Calculated properties

[r2SCAN] Ti2MoGe2 [No. 127]: density = 7.19 g/cm³, energy above competing phases = -17 meV/atom, cohesive energy = 5.14 eV/atom, states at Fermi level = 0.32 per eV per atom